DFT results

nickel ruthenium phosphide NiRuP (No. 189) | r2SCAN | atomic volume 11.6 Å³/atom